Calculated properties

t-Hf0.5Zr0.5O2:Mg (P42/nmc) with 3.12% Mg on the cation sublattice and 1.56% charge-compensating V_O on the O sublattice, coherent with the (111) plane of the polar phase at -3% biaxial strain, in its own most stable orientation, one SQS supercell (Zr16Hf15MgO63) by r2SCAN+rVV10 (remark: the tetragonal cell is distorted, and is tetragonal only on average) -> effective coordination number of Mg 4.5, mean bond length of Mg 2.040 Å, effective coordination number of Hf 6.3, mean bond length of Hf 2.113 Å, effective coordination number of Zr 6.4, mean bond length of Zr 2.136 Å
Mg-substituted polar orthorhombic ZrO2 with Mg on 3.12% of cation sites and 1.56% of the O sites vacant to compensate it, coherent with the (111) plane of the polar phase at +2% biaxial strain, in its own most stable orientation, one SQS supercell (Zr31MgO63) by r2SCAN+rVV10 -> effective coordination number of Mg 5.3, mean bond length of Mg 2.116 Å, effective coordination number of Zr 6.5, mean bond length of Zr 2.150 Å, effective coordination number of O 3.3, mean bond length of O 2.150 Å